NaLaRuH6 in F-43m, +4.5% shear strain between [001] and [110] by r2SCAN => low-frequency dielectric constant 11.9
Zn3Al2S5Se in R3, no. 146 by PBEsol => low-frequency dielectric constant 8.7
Ba4ClF7 in Pm, no. 6 by r2SCAN => low-frequency dielectric constant 11.9
Ba2LuSbO6 in Fm-3m, no. 225 by r2SCAN => low-frequency dielectric constant 20.3
HfGeO4 in Cmmm by PBEsol => low-frequency dielectric constant 20.4
Mg2CdHgS2Se2 in Pmm2, no. 25, ε_biax = +3% in the (010) plane by r2SCAN+D3(BJ) => low-frequency dielectric constant 10.4
vacancy-ordered double perovskite Rb2SnCl6 by PBEsol => low-frequency dielectric constant 7.8
BiNbO4 in P2/c by r2SCAN => low-frequency dielectric constant 61.6; vs experiment: BiNbO4 (phase not stated): static permittivity 43 (ceramic, at microwave frequency, Nb may be partly substituted by V)
K2AlInTe4 in I-42m, no. 121 by r2SCAN+D3(BJ)-ATM => low-frequency dielectric constant 9.5
Ac2NOBr in P3m1, no. 156 by r2SCAN => low-frequency dielectric constant 11.7
Zn2AlBiO6 in R3, no. 146, ε_biax = -1% in the (11-20) plane by PBEsol (remark: doubtful) => low-frequency dielectric constant 16.3
Ge3Se4O2 in P1, -1.2% biaxial strain in the (010) plane by PBEsol => low-frequency dielectric constant 13.9
BaZrN2 in P4/nmm, no. 129, under 4 GPa pressure by BLYP (remark: doubtful) => low-frequency dielectric constant 31.2
Tl3SbSe3 in R3m, no. 160 by PBEsol (remark: doubtful) => low-frequency dielectric constant 27.8
LaY2LuO6 in P3m1, no. 156, ε_biax = -1% in the (0001) plane by PBEsol => low-frequency dielectric constant 21.0
KCu3S2 in P-3m1, no. 164 by PBEsol => low-frequency dielectric constant 8.3
LaAlO3 in P63/mmc, no. 194 by PBEsol => low-frequency dielectric constant 72.4; vs experiment: LaAlO3 (phase not stated): static permittivity 24.1 (at 145 GHz, K11 ≈ K33)
MgBe2ZnSe2S2 in P2 by PBEsol => low-frequency dielectric constant 8.5
BaSrMgMoO6 in F-43m, no. 216, under 15 GPa pressure by r2SCAN => low-frequency dielectric constant 19.2
Sr2ZrTiN4 in P4mm, on the lattice of Ba2ZrTiN4 by PBEsol (remark: doubtful: two programs disagree under PBEsol) => low-frequency dielectric constant 42.0
RbMgCsF4 in I4mm, no. 107 by PBEsol => low-frequency dielectric constant 6.8
NbN in I41md, no. 109 by PBEsol (remark: doubtful) => low-frequency dielectric constant 26.8
wurtz-stannite Ag2CdSiS4, ε_biax = -2.4% in the (010) plane by r2SCAN => low-frequency dielectric constant 8.7
Li2AlRhO4 in P2/m, no. 10 by PBEsol => low-frequency dielectric constant 15.9